Calculated properties

r2SCAN with a full core hole predicts that an O atom (of a hydroxyl; neighbours Zn at 1.91 Å (which has 4 O), In at 2.30 Å (6 O); H at 0.976 Å; 0.98 Å from the defect) at interstitial H (charge +1; as a hydroxyl; nearest metals Zn at 2.4 Å, In at 2.6 Å, In at 2.8 Å, In at 2.9 Å and In at 3.0 Å) in amorphous indium-zinc oxide (2:1 In:Zn) (1 eV smearing, energy calibration from the experimental ZnO peak position) (remark: not checked against measurements; a learned potential made the glass; the structure isn't a minimum in HSE06) has a cross section at the 1st of 2 maxima in the O K-edge NEXAFS spectrum of 1.36 Mb and a X-ray absorption cross-section σ at the 2nd of 2 O K-edge peaks of 0.77 Mb. rev-vdW-DF2 gives the band of the antisymmetric deformation of GeH3 bonded to Ge (2 modes per cell) at the reacting site after the step Ge2H6(g) → Ge2H5* + H* (at the two atoms of one dimer (bare Si and bare Si)) on Si(001)-(2×1) surface terminated with hydrogen except at the reaction site (slab model with a cell area of 2.4 nm²) (remark: the product may have lower forms) a harmonic vibrational frequency (intensity-weighted average) of 849 cm⁻¹. rev-vdW-DF2 predicts that an ordered monolayer of the thiol C7H8S (R-SH → RS* + ½ H2, R = benzyl) on bare Rh(111) (4.6 molecules per nm², 2 per cell) (remark: this kind of calculation missed its lab check) has an adlayer thickness from the outermost atom of the uncoated surface to that of the adsorbates, disregarding hydrogen of 7.1 Å. rev-vdW-DF2 predicts that SiH3OCH(CH3)2/Ti5Si3(0001) with mixed Si/Ti termination (remark: the program warned about an electronic state) has a change in zero-point energy upon adsorption of 0.01 eV, a Bader charge on the adsorbate (net) of -0.93 e, a ΔWF on adsorption, 1.44 nm² per adsorbate of -0.34 eV and a highest harmonic vibrational frequency of the adsorbate of 3019 cm⁻¹.